crystal & symmetry & system & method & remark & result \\
\hline
orthorhombic indium gallium aluminum phosphide (InGa₅AlP₇) & Imm2 & substitutional boron impurity at the gallium site (site 3 of 5), 1 in 10 & r2SCAN & - & cell parameter a 3.850 Å; unit-cell edge length b 3.849 Å; unit-cell edge length c 38.35 Å; average nearest-neighbor distance at the 4-coordinate dopant site 2.062 Å; lattice volume change on a per-atom basis -3.488 % \\
monoclinic zirconium vanadium telluride (Zr₂VTe₆) & C2/m & - & PBEsol+DMFT & - & largest screened d-shell local moment in the paramagnetic phase 1.860 μB; largest instantaneous d-shell moment m_inst 2.432 μB; mass enhancement factor 2.809 \\
orthorhombic scandium iridium ruthenium arsenide (Sc₂IrRu₃As₄) & C222 & - & r2SCAN & - & average volume per atom 16.7 A^3/atom \\
monoclinic Al₃GaTe₂Se₂ & Cm & - & rev-vdW-DF2 & - & electron band mass 0.14 mₑ \\
orthorhombic ZrTi₂GeO₈ & Cmm2 & neutral titanium vacancy (site 1 of 2), 48-atom cell, from the pure elements & HSE06 & doubtful: it includes the strain energy of another functional's geometry & ΔE_f 17.21 eV \\
cubic magnesium mercury telluride (Mg₃HgTe₄) & P4̄3m & substitutional bromine impurity at the tellurium site, 1 in 16 & r2SCAN+SOC & doubtful: it includes the strain energy of another functional's geometry & energy of substitution 0.13 eV \\
trigonal lead titanium tin oxide (Pb₃TiSn₂O₉) & P3m1 & substitutional indium impurity at the lead site (site 3 of 3), 1 in 6 & PBEsol & doubtful & total spin moment m_s of the cell 0.440 μB; largest atomic spin magnetic moment 0.180 μB \\
LaBiO3 & R-3 & (0001) surface, 9.9 Å film & r2SCAN & - & mean nearest-neighbor separation 2.190 Å; height difference between the highest and lowest nuclei in the film 8.816 Å; shortest nearest-neighbor distance 2.156 Å \\